Calculated properties

formula & space group & system & theory & electronic density of states near the Fermi level (within about 0.4 eV) [states/eV per atom] \\
\hline
ordered Hf1.5Zr0.5Rh & P4/mmm & V_Hf[0] center (13-fold site), 24-atom supercell & vdW-DF3-opt1 & 0.867 \\
LaRuIn5 & P4/mmm & La_In[0] center (11-fold site), 28-atom supercell & r2SCAN+SOC & 0.433 \\
MgRuFeP2 & I-4m2 & - & TM & 0.539 \\
TaFeB4 & P6/mmm & - & LDA & 0.404 \\